Calculated properties

Cd$_4$SeTe$_3$ (P$\bar{4}$3m, cubic) / SevenNet-0 (machine-learned potential) / volume: 35 Å³ per atom